Simulation summary

GGA-PBE gives the (100) surface of Ge2Si in Pmn21 (6.0 Å film, hydrogen-capped) an E_vac − E_VBM of 4.72 eV.
MACE-MPA-0 (machine-learned potential) gives Hf3VN4 in Cmmm a mean atomic volume of 11.1 A^3/atom.
optB88-vdW predicts that a film with its surfaces parallel to the (001) planes of Sr2PdO3 (t ≈ 13 Å, outermost Sr atoms replaced with Ba) has an electron affinity of 1.89 eV.
HSE06@PBE gives WMo3SSe7 in Cm a computed smallest valence-to-conduction band gap at the same k-point of 1.848 eV.
GGA-PBE gives CuSc(010) in Cmcm (t_film = 19.8 Å) a DOS within ~0.2 eV of E_F of 0.900 states/eV per atom.
PBEsol+D3(BJ)-ATM predicts that the (11-20) surface of GaAl4PAs4 in R3m (8.0 Å film) has an electron affinity of 4.36 eV.
rev-vdW-DF2 predicts that a neutral S vacancy (next to 3 Mo) in TiMoS4 in P-6m2 (24-atom cell) has an average outward displacement of the defect's nearest neighbors of -0.015 Å and a greatest distance moved by any host atom of 0.084 Å.
SevenNet-l3i5 (machine-learned potential) predicts that Nb3Mo3C5N in P31m has a VRH shear modulus G of 92.48 GPa, an E_VRH of 243.1 GPa, a single-crystal elastic constant C11 of 353.7 GPa, a single-crystal elastic constant C12 of 142.7 GPa, a single-crystal elastic constant C13 of 135.2 GPa and a single-crystal elastic constant C33 of 437.1 GPa.
GGA-PBEsol predicts that the (110) surface of zinc-blende GaAs in F-43m (4.0 Å film) has an E_vac − E_VBM of 5.26 eV. In experiments on the (110) surface of GaAs (F-43m), the ionisation energy is 5.4 eV (single crystal, (110) face, cleaved surface, photoelectric yield spectra).
HSE06@PBE gives InBi2GaO6 in R3 a computed energy gap of 4.19 eV.
HSE06 hybrid DFT predicts that 3C-SiC(110) (d_slab = 7.7 Å, hydrogen termination) has an E_vac − E_VBM of 5.77 eV.
GGA-PBE predicts that ScGaN2 in P3m1 has a harmonic mean of the directional hole effective masses of 2.637 m_0, a VRH shear modulus G of 58.90 GPa, an E_VRH of 155.8 GPa, a single-crystal elastic constant C11 of 244.9 GPa, a single-crystal elastic constant C12 of 107.8 GPa and a single-crystal elastic constant C13 of 106.0 GPa.
r2SCAN+D3(BJ) predicts that a neutral In vacancy (next to 1 Ga and 3 Se) in In2Ga2S3Se in P3m1 (32-atom cell) (remark: doubtful: the moment doesn't fit the electron count, so bands are partly filled on this k-mesh) has a net spin magnetisation per cell of 0.765 μB and a maximum site-projected spin moment of 0.168 μB.
PBE+D3(BJ) predicts that carbon on the nitrogen site (C(N)) (site 3 of 5) in Al2B3N5 in Cm (20% C substitution) has a computed maximum gap around the Fermi energy of 1.293 eV and a computed electronic gap between occupied and empty levels of 0.000 eV.
GGA-PBE gives alpha-Al2O3(10-11) (t_film = 7.9 Å) a mean nearest-neighbour (NN) spacing of 1.782 Å, a slab thickness d between the centres of the outermost atoms of 7.802 Å and a separation of the closest pair of atoms of 1.716 Å.
GGA-PBEsol gives the neutral oxygen vacancy (V(O)) (4-fold site) in La2O3 in C2/m ((10-10) biaxial strain ε = -2.4%, 30-atom cell, O-rich limit) (remark: doubtful: it includes the strain energy of another functional's geometry) a defect formation enthalpy ΔH_f of 6.82 eV.